Calculated properties

With r2SCAN, we obtain for gallium diffusing by the vacancy mechanism in ruthenium monosilicide [#221] (replacing ruthenium, with a ruthenium-site vacancy as its partner) (remark: this method missed its lab check; may not be converged with the cell's size) an Ea for diffusion at constant cv of 3.31 eV.